ZnCdSe (Zn content 37.5%)/Zn0.3125Cd0.6875S0.75Te0.25 (substrate: InP(001))
functional: HSE06 with spin–orbit coupling
electron barrier from the first layer into the second: 0.0906 eV
hole barrier from the first layer into the second: -0.0918 eV
calculated first layer's gap: 1.62 eV
calculated second layer's gap: 1.62 eV

Sr2Ta2O7(010)/SnO2(100) heterojunction
functional: r2SCAN+rVV10 with HSE06 band edges
valence offset (film less substrate): 1.21 eV
conduction offset (film less substrate): 2.71 eV

Au(111)/Li3PO4(110) interface
functional: r2SCAN+rVV10 with HSE06 band edges
electron barrier: 5.60 eV

AlF3(01-12) contacted by TiSi2(010) (Cmcm)
functional: r2SCAN+rVV10 with HSE06 band edges
remark: this method failed a lab check: a barrier's change between two metals on one substrate
electron barrier: 2.83 eV
hole barrier: 7.91 eV

LaOBr homobilayer
functional: r2SCAN+rVV10
remark: this method failed a lab check: normal stiffness
normal stiffness: 56.0 GPa/nm

hexagonal C(0001)/SrNb4O6(001) stack
functional: r2SCAN+rVV10
work of separation: 0.809 J/m²
shortest distance across: 2.97 Å
contact potential: 2.91 eV

hexagonal NbN(10-10)/CuScS2(11-20) stack
functional: r2SCAN+rVV10
remark: this method failed a lab check: work of separation
work of separation: 0.821 J/m²

Fm-3m K2S(111) on Fd-3m Ge(111)
functional: r2SCAN+rVV10 with HSE06 band edges
valence offset (film less substrate): -1.77 eV
conduction offset (film less substrate): 0.919 eV

R-3m SnSb2Te4(0001) on P63/mmc WSe2(0001)
functional: r2SCAN+rVV10 with HSE06 band edges
valence offset (film less substrate): 0.288 eV
conduction offset (film less substrate): -0.910 eV

CrB(111)/Ga2Se3(010) stack
functional: r2SCAN+rVV10
shortest distance across: 2.09 Å
interface dipole: 0.704 eV

Pnnm FeP2(010) on Fddd RuAl2(111), fit 3
functional: r2SCAN+rVV10
work of separation: 2.48 J/m²
shortest distance across: 2.36 Å
interface dipole: 1.06 eV

CaI2 on PtTeSe
functional: r2SCAN+rVV10
binding energy: 10.3 meV/Å²
spacing: 3.64 Å
interface dipole: -0.153 eV

TiW(110) [bcc (110)]/trigonal Si3N4(10-10) stack
functional: r2SCAN+rVV10
remark: this method failed a lab check: work of separation
work of separation: 4.19 J/m²

Ag(001)/LiGaO2(100) interface
functional: r2SCAN+rVV10
spacing: 2.09 Å

Pnma MoO3(100) on P4/nmm BiOF(001)
functional: r2SCAN+rVV10 with HSE06 band edges
valence offset (film less substrate): -1.80 eV
conduction offset (film less substrate): -2.80 eV

Li3Tl (Fm-3m)
functional: DFT-r2SCAN
density: 5.11 g/cm³
energy above competing phases: -6 meV/atom
cohesive energy: 1.96 eV/atom
states at Fermi level: 0.36 per eV per atom

Pd(100)/perovskite CaSnO3(010) stack
functional: r2SCAN+rVV10
remark: this method failed a lab check: work of separation
work of separation: 1.95 J/m²

P6/mmm YSi2(10-11) on Pnma Co2Si(101)
functional: r2SCAN+rVV10
work of separation: 3.89 J/m²
shortest distance across: 2.20 Å
contact potential: -0.843 eV

Mg(10-10)/Nb4N5(100) stack
functional: r2SCAN+rVV10
work of separation: 2.17 J/m²
shortest distance across: 2.09 Å
contact potential: -0.790 eV

AgAlTe2(101)/BaCu2O2(101) heterojunction
functional: r2SCAN+rVV10 with HSE06 band edges
valence offset (film less substrate): -0.265 eV
conduction offset (film less substrate): -0.887 eV

GaS/GeH vdW heterojunction
functional: r2SCAN+rVV10
binding energy: 8.31 meV/Å²
spacing: 2.75 Å
interface dipole: -0.0271 eV

P-62m TaN(10-10) on P6/mmm CoSn(0001)
functional: r2SCAN+rVV10
shortest distance across: 1.86 Å

I4/mcm Mo2B(101) on Im-3m W(100), fit 3
functional: r2SCAN+rVV10
work of separation: 6.60 J/m²
shortest distance across: 2.27 Å
contact potential: -0.423 eV

CuPd(110)/B2O3(01−11) interface
functional: r2SCAN+rVV10
remark: this method failed a lab check: a work of adhesion's change between two substrates
work of separation: 0.500 J/m²
work of adhesion (at most twice the metal's surface energy): 0.499 J/m²
contact angle: 138 degrees

In0.375Ga0.625N/GaN on ZnO(0001)
functional: HSE06 with spin–orbit coupling
remark: this method failed a lab check: barrier for holes
hole barrier from the first layer into the second: 0.301 eV

SnO(001)/HfSe3(001) stack
functional: r2SCAN+rVV10
work of separation: 0.248 J/m²
shortest distance across: 3.92 Å
interface dipole: -0.299 eV

Au(111)/Mg4Nb2O9(0001) stack
functional: r2SCAN+rVV10
shortest distance across: 2.82 Å
interface dipole: 1.20 eV

tetragonal BaTiO3(110)/CaNb2O4(100) heterojunction
functional: r2SCAN+rVV10 with HSE06 band edges
valence offset (film less substrate): -2.72 eV
conduction offset (film less substrate): -1.52 eV

ZnSe(110)/SrTiO3(110) heterojunction, coincidence cell 4
functional: r2SCAN+rVV10 with HSE06 band edges
valence offset (film less substrate): 2.06 eV
conduction offset (film less substrate): 1.07 eV

ScVO4(101) contacted by Co2Si(101)
functional: r2SCAN+rVV10 with HSE06 band edges
remark: this method failed a lab check: a barrier's change between two metals on one substrate
electron barrier: 0.420 eV
hole barrier: 3.72 eV

VN(100)/BaS(100) stack
functional: r2SCAN+rVV10
shortest distance across: 2.89 Å
interface dipole: 0.826 eV

VTc(111)/BaMoO4(101) stack
functional: r2SCAN+rVV10
remark: this method failed a lab check: work of separation
work of separation: 1.48 J/m²